Compound	Case	Method	Remark	Result
surface reaction SiH2_ads → SiH_ads + H_ads on single-crystal Ni(111)	-	RPBE//rev-vdW-DF2	-	activation energy (Ea) relative to the adsorbed reactant state 0.02 eV
amorphous Ga-Zn mixed oxide with a molar Ga-to-Zn ratio of 1:5	O atom (neighbours Zn at 1.90 Å (which has 4 O), Zn at 1.94 Å (5 O), Zn at 1.97 Å (4 O); 2.48 Å from the defect) at interstitial H (charge 0; as H on metal; nearest metals Zn at 1.7 Å, Zn at 1.8 Å, Zn at 2.4 Å, Zn at 2.7 Å and Zn at 3.4 Å)	DFT-r2SCAN	a learned potential made the glass; the structure isn't a minimum in HSE06; this form is never the stable one in HSE06	s-orbital spin population in the atom's PAW sphere 0.004 electrons; p component of the local spin magnetization in the PAW sphere 0.143 electrons
one He atom on free-standing graphene with a six-atom hole (one ring)	-	r²SCAN+rVV10	r2SCAN+rVV10 missed its lab check on the few such cases measured	energy at the translocation transition state relative to the isolated gas species and membrane 0.11 eV; E_ads (physisorption, negative = bound) -0.010 eV; activation barrier Ea for the physisorbed species to penetrate the sheet 0.121 eV
a-InGaZnO4 at a low density of 5.53 g/cm³	O atom (bonded to 1 In and 2 Ga; 3.44 Å from the defect) at an O vacancy (charge 0; the missing O was bonded to 2 In, 1 Ga and 1 Zn; nearest metals Zn at 1.5 Å, Ga at 1.6 Å, In at 2.3 Å, In at 2.6 Å and Zn at 3.8 Å)	HSE06 on r²SCAN geometries	such values missed their lab check; a learned potential made the glass	¹⁷O quadrupolar coupling constant C_Q 4.50 MHz